amorphous In-Ga-Zn oxide (In:Ga:Zn = 1:4:1), Ga atom (neighbours O at 1.93, 1.99, 2.03 and 2.05 Å; H at 1.82 Å; nearest metal Ga at 2.97 Å; 1.67 Å from the defect) at an O vacancy holding one H (charge 0; as H on metal; the missing O was bonded to 2 Ga; nearest metals Ga at 1.7 Å, Ga at 2.1 Å, Ga at 2.7 Å, Zn at 2.8 Å and Zn at 3.1 Å) by r²SCAN (remark: a learned potential made the glass; it may ionize in a larger cell; this form is never the stable one in HSE06) → s-like net spin within the atom's PAW radius 0.042 electrons, α minus β p-electron population in the atom's PAW sphere 0.039 electrons, l = 2 spin population in the atom's PAW augmentation sphere 0.012 electrons
amorphous phase of In-Ga-Zn-O with 3:2:1 cation stoichiometry, Zn atom (bonded to 5 O; 3.54 Å from the defect) at an O vacancy holding one H (charge +1; as H on metal; the missing O was bonded to 2 In, 1 Ga and 1 Zn; nearest metals In at 2.0 Å, In at 2.1 Å, Ga at 2.7 Å, Zn at 2.9 Å and Zn at 3.0 Å) by LAK on r2SCAN geometries (remark: such values missed their lab check; a learned potential made the glass) → C_Q(⁶⁷Zn) 7.5 MHz
a-HfO2-coated a-Al2O3, O atom (bonded to 3 Al at 1.79 to 1.89 Å; 7.6 Å from the defect's centre; 2.8 Å into the amorphous Al2O3 from the interface) at interstitial H (charge -1; 2.3 Å into the amorphous HfO2 from the interface) in a stack by r2SCAN ΔSCF on HSE06 geometries (remark: atoms' shifts narrowly missed their lab check; one small model of the interface) → O 1s BE shift (reference: mean peak position inside the amorphous Al2O3, defect absent) -0.35 eV
Hf (P63/mmc), Si interstitial (Si(i)) by RPBE on r2SCAN geometries (remark: not checked against measurements) → heat of solution of Si from bulk silicon 0.72 eV
Hf-O bond breaking by F⁻(aq) in HfO2 modeled as a Hf(OH)3-OHf(OH)3 cluster, 6 additional explicit water molecules, 1 M etchant, pathway in which the metal first binds the incoming group by r2SCAN-D4/SMD//B3LYP-D4 (remark: this method missed its lab check; the change with temperature is unreliable; the metal has fewer neighbors than in many solids, so may react far more easily than its film; the metal may hold too few waters; ωB97M-V's barriers on metals are below measured ones; forms with a further bridge, which can be much lower, were left out) → log10 of the per-bond transition state theory rate in s⁻¹ at 80 °C in 1 M etchant 6.3
diamond cubic Si (Fd-3m), defect pair of N at a substitutional site and S at a substitutional site (NSi–SSi), N↑ − N↓ equivalent to 0 μB at q = +1 and 1 μB at q = 0 by HISS (remark: depends on the cell's size; such values missed their lab check) → luminescence band width at 0 K for capture of a hole by the defect with charge 0 0.06 eV
InGaZnO4 (R3m) with W on 4% of the Zn sites (4.9×10²⁰ cm⁻³), crystal with Ga and Zn in separate layers, periodic array of neutral dopants, at the undoped r2SCAN lattice, site symmetry 3m, no spin-orbit coupling by TASK on r2SCAN geometries (remark: not checked against measurements) → calculated mean energy of the majority-spin W d level in the gap above the valence band edge 2.12 eV, calculated minimum energy of the spin-majority W d level in the band gap, measured from the valence band maximum 2.11 eV, calculated top of the majority-spin W d level in the gap above the valence band edge 2.12 eV, occupation of the W d level in the gap, majority spin 100 %, fraction on W of the majority-spin W d level in the gap 71 %
amorphous InGaO_x (In/Ga = 2/1), O atom (of a hydroxyl; neighbours In at 2.13 Å (which has 5 O), In at 2.14 Å (6 O); H at 0.977 Å; 0.98 Å from the defect) at interstitial H (charge +1; as a hydroxyl; nearest metals In at 2.6 Å, In at 2.8 Å, In at 2.8 Å, Ga at 3.3 Å and In at 3.6 Å) by LAK on r2SCAN geometries (remark: such values missed their lab check; a learned potential made the glass) → ¹⁷O quadrupole coupling constant (C_Q) 7.15 MHz, asymmetry ηQ of the quadrupole coupling tensor 0.63